At the GGA-PBE level, YGaSc4N6 (space group P2/m) (1 + 1 superlattice) shows an Y–neighbour distance averaged over the 6 closest atoms of 2.343 Å and a Ga–neighbour distance averaged over the 6 closest atoms of 2.280 Å.